1. TiMoB4 (Immm), compare: mixture: BEEF-vdW against the same mixture BEEF-vdW energy relative to the mixture of competing phases 30 meV/atom
2. LiCoSi4 (I4/mcm), compare: mixture: BEEF-vdW against the same mixture BEEF-vdW energy relative to the mixture of competing phases 94 meV/atom